r2SCAN run on (2 1 0) cubic Laves phase Au2Pb surface finished: surface energy per unit area = 0.7 J/m2
HSE with spin-orbit coupling, exact exchange interpolated by composition run on strained GaSb with ε = +0.3% finished: min(EX, EL) − EΓ = 0.186 eV
r2SCAN+rVV10 run on B2SeS (space group P-3m1), (0001) surface finished: depth of the valence band maximum below the vacuum level in semilocal DFT = 5.55 eV, χ (semilocal DFT) = 3.60 eV
Our DFT code (r2SCAN) run on 10^16.72 cm⁻³ Zn-doped InP from growth at 800 °C and anion share 0.55 (remark: an upper limit) finished: log10 of the compensating charge concentration in cm⁻³ = 12
r2SCAN run on YFeC2 (space group Amm2) finished: heat of formation = -0.3 eV atom⁻¹
VASP (PBEsol with hybrid band edges) run on GaAs with 40% AlAs, doped with 10^18.3 cm⁻³ Mg, grown at 850 °C with anion share 0.7 finished: log₁₀ of the free-hole density nh in cm⁻³ = 18.17, acceptor ionisation energy = 0.0353 eV, log10 of the compensating charge concentration in cm⁻³ = 16.08, solute supersaturation Δμ = -0.143 eV
Our DFT code (PBE) run on ruthenium (10-11) twin interface containing hafnium and nickel solutes finished: grain-boundary energy γGB = -0.345 J/m2, work per unit area to separate the interface into two free surfaces = 5.05 J/m2, embrittling potency = 0.354 eV per solute
r2SCAN run on NiIn2 (space group Cmcm) finished: volume per atom = 19 Å³ per atom
r2SCAN+rVV10 run on (0001) Cs2PbB6O12 surface (space group R-3) finished: surface energy per unit area = 0.2 J/m2
ΔSCF with PBEsol run on Ce-doped {Ca6Y6}[Al4Hf4](Al10Si2)O48 finished: emission energy Eem = 2.665 eV
Our DFT code (LDA, charged gate) run on CN|Si1Ge1|Br at +2% strain with 25×10¹² electrons per cm² finished: electric-field-induced change in Eg = -35 meV
r2SCAN+rVV10 run on chalcopyrite ZnSiAs2 (space group I-42d) finished: ρ = 4.75 g cm⁻³, formation energy with respect to competing phases = -111 meV atom⁻¹, E_coh = 3.42 eV atom⁻¹ [experimental value: density = 4.7 g/cm³ (chalcopyrite)]
BEEF-vdW run on ErAlB4 (space group Pbam) finished: heat of formation = -0.5 eV atom⁻¹
Our DFT code (PBEsol) run on Si: silicon with 1 O and 3 H added, in charge state −1, structure 013d4d finished: energy referenced to the starting point = -0.67 eV
two-component LDA run on FeAsO4 (space group I-4) finished: positron bulk lifetime τb = 273 ps
PBE run on LiOs (space group P4/nmm) finished: net magnetization = 0.0 Bohr magnetons per atom